{"compound": "Br-covered ZrN(100) at a coverage of 2.4 Br atoms/nm², starting from the clean surface", "system": "0.84 nm² cell", "method": "r2SCAN+rVV10", "remark": "from a provisional projection", "mean ICOHP per Br–Zr bond, added Br with 1 Zr neighbours [eV]": -4.11, "ICOBI-derived mean bond order of Br–Zr bonds formed by added Br having 1 Zr in the first coordination shell": 0.75}